DFT results

We ran G₀W₀@r2SCAN + r2SCAN+rVV10 relaxation energies on a tin substitutional on selenium (Sn_Se) in 2H-tungsten(IV) selenide (remark: not converged with the cell's size; not checked against measurements) and found that its transition level above valence band (-1/-2) is 1.12 eV.
When the gas-phase reaction BiH2(CF3) → BiH + CHF3 is calculated with transition-state theory on CCSD(T)//PBE0-D3(BJ) (remark: not checked against measurements; the products need a change of spin), the log10 of the high-pressure rate constant in s⁻¹ (200 °C) is -4.9, the log10 of the high-pressure rate constant in s⁻¹ (300 °C) is -1.7 and the log10 of the high-pressure rate constant in s⁻¹ (400 °C) is 0.6.
When a (132) slab of nickel disilicide (CaF2 type, unreconstructed, vicinal of (111), intact Si-Ni-Si terrace layer, 2nd lowest-energy edge (PBEsol, midpoint μ), min. CN = 5 at Si, ΔN_Si = +1 per period vs. bulk + terraces) is calculated with LDA on rescaled PBEsol geometries (remark: not checked against measurements), the surface energy (chemical potentials midway between the pure elements' limits) is 1.6 J/m².
We ran DD-r2SCAN on a rhodium substitutional on hafnium (Rh_Hf) in hafnium zirconate (Pc, no. 7) (alloy with ordered site occupancies, energetically preferred defect structure taken separately for each charge) (remark: not checked against measurements) and found that its transition level above valence band (+1/0) is 1.40 eV, its pressure coefficient of the transition level's height above the valence band (+1/0) is -8 meV/GPa and its pressure coefficient of the transition level's depth below the conduction band (+1/0) is 22 meV/GPa.